First-principles data

With MACE-MPA-0 (machine-learned potential), we obtain for UPd5Al2 (I4/mmm) ((110) in-plane biaxial strain of +1.5%) a strain energy per atom of 3.172 meV atom⁻¹ and a ⟨σ∥⟩ (tension positive) of 2.174 GPa.